{"compound": "KCo₂PdCl₈", "space_group": "P-1", "method": "r2SCAN+U+rVV10", "electron effective mass along an axis tilted 9 degrees from [110] [m_e]": 5.3, "electron effective mass along an axis tilted 8 degrees from [1−10] [m_e]": 9.9}
{"compound": "wolframite-type MnMoO4", "space_group": "P2/c", "method": "r2SCAN+U", "m_e* along b [m_e]": 1.5, "m_e* (12° from c*) [m_e]": 3.7, "electron effective mass at 12° from the a axis [m_e]": 8.3}
{"compound": "CuInSnSe₄", "space_group": "Imma", "method": "r2SCAN+rVV10", "electron effective mass along the a axis [m_e]": 0.097, "effective mass of electrons along the crystallographic c axis [m_e]": 0.12, "m_e* along b [m_e]": 0.18}
{"compound": "V₃O₅F₃", "space_group": "Cc", "method": "r2SCAN+U", "electron effective mass along an axis tilted 14 degrees from [10−1] [m_e]": 1.7, "electron effective mass along an axis tilted 19 degrees from [101] [m_e]": 6.3}
{"compound": "CdCrPa₂O₈", "space_group": "I-4", "method": "DFT-r2SCAN", "in-plane electron effective mass m*_ab [m_e]": 6.3, "effective mass of electrons along the crystallographic c axis [m_e]": 13}
{"compound": "BaZnNiF₇", "space_group": "P2₁/c", "method": "r2SCAN+U", "m_e* (16° from c*) [m_e]": 6.7, "m_e* along b [m_e]": 17, "electron effective mass at 16° from the a axis [m_e]": 21}
{"compound": "Tl3HgZn2F9", "space_group": "P-3m1", "method": "DFT-r2SCAN", "in-plane electron effective mass m*_ab [m_e]": 2.5, "effective mass of electrons along the crystallographic c axis [m_e]": 2.2}
{"compound": "Rb₅H₄At", "space_group": "C2/m", "method": "r2SCAN+rVV10", "electron effective mass along an axis tilted 6 degrees from [101] [m_e]": 0.91, "m_e* along b [m_e]": 1.3, "electron effective mass along an axis tilted 5 degrees from [10−1] [m_e]": 1.5}
{"compound": "NaTl₃MnCl₆", "space_group": "R-3c", "method": "r2SCAN+U+rVV10", "in-plane electron effective mass m*_ab [m_e]": 0.85, "effective mass of electrons along the crystallographic c axis [m_e]": 2.2}
{"compound": "CsRbAgP", "space_group": "Ama2", "method": "r2SCAN+rVV10", "electron effective mass along the a axis [m_e]": 0.40, "effective mass of electrons along the crystallographic c axis [m_e]": 0.60, "m_e* along b [m_e]": 0.78}
{"compound": "Li₁₄Mn₂S₉", "space_group": "P-3", "method": "DFT-r2SCAN", "in-plane electron effective mass m*_ab [m_e]": 1.1, "effective mass of electrons along the crystallographic c axis [m_e]": 1.3}
{"compound": "CdPdH₂F₈", "space_group": "C2/m", "method": "r2SCAN+rVV10", "effective mass of electrons along the crystallographic c axis [m_e]": 2.4, "m_e* along b [m_e]": 3.5}
{"compound": "Ni₂Co(PO₄)₂", "space_group": "P2₁", "method": "r2SCAN+U", "electron effective mass at 2° from the a axis [m_e]": 29}
{"compound": "CsSmMgCl₆", "space_group": "P312", "method": "r2SCAN+rVV10", "in-plane electron effective mass m*_ab [m_e]": 2.7, "effective mass of electrons along the crystallographic c axis [m_e]": 8.8}
{"compound": "CsNiTiOF₅", "space_group": "Imma", "method": "r2SCAN+U", "electron effective mass along the a axis [m_e]": 0.69, "effective mass of electrons along the crystallographic c axis [m_e]": 26}
{"compound": "Ba₂Mg(OH)₆", "space_group": "P2₁/c", "method": "DFT-r2SCAN", "m_e* (6° from c*) [m_e]": 0.48, "m_e* perpendicular to that axis [m_e]": 0.44}